DFT results

formula & space group & system & functional & remark & ΔE vs. the undeformed cell [meV atom⁻¹] & average of the two in-plane principal stresses (tension taken as positive) [GPa] \\
\hline
indium gallium arsenide InGa2As3 & P3m1, #156 & biaxial ε∥ = +0.8%, (10-10) plane & PET-MAD-S 1.6+D3(BJ) (machine-learned potential) & - & 1.260 & 0.999 \\
barium iron tantalum oxide Ba2FeTaO6 & P4/mmm, #123 & biaxial ε∥ = -2%, (001) plane & PET-OMat-S (machine-learned potential) & not the ground state & 11.23 & -6.726 \\
GaAlP2 & R3m & +3.6% biaxial strain in the (0001) plane, other dimensions held & r2SCAN+D4 & - & 34.53 & 7.026 \\
SnSiO4 & P-421m & +1.5% biaxial strain in the (001) plane, other dimensions held & MACE-MPA-0 (machine-learned potential) & - & 5.573 & 5.534 \\